Calculated properties

r2SCAN meta-GGA run on LaOs3B2 (P6/mmm) finished: density ρ = 14.64 g cm⁻³, decomposition energy (negative if stable) = 142 meV per atom, atomization energy per atom = 7.07 eV atom⁻¹, density of states at the Fermi level = 0.56 per eV per atom
DFT (PBEsol) run on LuScOsPt (F-43m) finished: formation energy = -0.7 eV atom⁻¹
r2SCAN meta-GGA run on Pd4HgIn3 (Im-3m) finished: solar absorptance of a flat surface = 29 %, Q_LSP (−ε′/ε″) at 800 nm = 5.65, R(800 nm) = 92 %, visible light transmission (VLT) at 10 nm film thickness = 54 %
HSE06 hybrid DFT run on In2(TeO3)3 (Pnma) finished: calculated minimum vertical gap between the valence and conduction bands = 4.35 eV
vdW-DF3-opt2 run on Li3AgH2 (P-3m1) finished: net spin moment = 0.0 μ_B/atom
r2SCAN+rVV10 run on CsIr2As2 (I4/mmm) finished: average volume per atom = 24 Å^3/atom
r2SCAN meta-GGA run on In4SiF8 (P-1) finished: net spin moment = 0.0 μ_B/atom
r2SCAN meta-GGA run on LuPt2Si2 (I4/mmm) finished: density ρ = 12.34 g cm⁻³, decomposition energy (negative if stable) = 62 meV per atom, atomization energy per atom = 6.02 eV atom⁻¹, density of states at the Fermi level = 0.52 per eV per atom